Computed values

Task: estimate the an independent-particle absorption spectrum (r2SCAN, shifted to HSE06's gap) result for MgBa2H6 (space group No. 164).
Answer: theoretical blueshift of the optical absorption onset from the electronic band gap 0.16 eV, Δn(589 nm) 0.037 and n(589 nm) 2.13

Task: estimate the r²SCAN result for VTl2F5 (space group No. 123) (gap: own, wavelength: 193, thickness: 500).
Answer: theoretical blueshift of the optical absorption onset from the electronic band gap 2.35 eV, theoretical Kane energy at the minimum direct band gap 0.00 eV, n(193 nm) 2.29 and Δn(193 nm) 0.063

Q: What does an independent-particle absorption spectrum (r2SCAN, shifted to HSE06's gap) give for Cu2BeGeS4 (space group I-4) (gap: HSE06, wavelength: 589, thickness: 500)?
A: The theoretical blueshift of the optical absorption onset from the electronic band gap is 0.24 eV, the n(589 nm) is 2.83 and the Δn(589 nm) is 0.011.

Q: What does an independent-particle absorption spectrum (r2SCAN, shifted to HSE06's gap) give for defect chalcopyrite Ga2ZnS4 (space group No. 82)?
A: The theoretical blueshift of the optical absorption onset from the electronic band gap is 0.03 eV, the Δn(589 nm) is 0.003 and the n(589 nm) is 2.46.